Simulation summary

Ba<sub>2</sub>MnVO<sub>6</sub> (Fm-3m, cubic) was studied in PBE+U, where its highest spin magnetic moment among all atomic sites equals 4.040 μB. CrPtAs (P-62m) was studied in DFT (r2SCAN), where its highest spin magnetic moment among all atomic sites equals 3.385 μB. Li<sub>6</sub>Cr<sub>2</sub>O<sub>7</sub> (P2<sub>1</sub>/c, monoclinic) was studied in DFT (r2SCAN), where its highest spin magnetic moment among all atomic sites equals 1.990 μB. Within PBE+U, Cs<sub>2</sub>MnSn<sub>3</sub>O<sub>9</sub> (P6<sub>3</sub>/mmc, hexagonal) is found to have a highest spin magnetic moment among all atomic sites of 3.150 μB. Within PW91, a two-dimensional (2D) nanosheet of V<sub>2</sub>SSe<sub>3</sub> (on the lattice of W2SSe3) is found to have a highest spin magnetic moment among all atomic sites of 0.751 μB. Within DFT (PBEsol), MnNiF4 (Cmmm) (remark: not the ground state) is found to have a highest spin magnetic moment among all atomic sites of 4.144 μB. O3-NaCrO<sub>2</sub> (R-3m, rhombohedral) (-1% uniaxial strain along [1-100]) was studied in DFT (PBE) (remark: not the ground state), where its highest spin magnetic moment among all atomic sites equals 2.702 μB. Sr<sub>2</sub>FeP<sub>2</sub>O<sub>8</sub> (C2/m, monoclinic) was studied in PBE+U, where its highest spin magnetic moment among all atomic sites equals 3.750 μB. EuPd2Sn2 (P4/nmm) (-1.5% biaxial strain in the (100) plane) was studied in DFT (PBEsol), where its highest spin magnetic moment among all atomic sites equals 6.517 μB, its total energy per atom referenced to zero strain equals 4.567 meV atom⁻¹ and its avg. in-plane stress (+ = tension) equals -2.187 GPa. Re<sub>2</sub>O<sub>4</sub>Cl<sub>5</sub> (P1, triclinic) (+1.5% biaxial strain in the (001) plane) was studied in DFT (r2SCAN), where its highest spin magnetic moment among all atomic sites equals 0.783 μB. rhombohedral LaMnO<sub>3</sub> was studied in HSEsol, where its highest spin magnetic moment among all atomic sites equals 3.521 μB. Experimentally, LaMnO3 (perovskite, Pnma) has an ordered moment of 3.9 μB (for Mn). MoFeAs8 (P-31c) was studied in DFT (PBE), where its highest spin magnetic moment among all atomic sites equals 0.000 μB.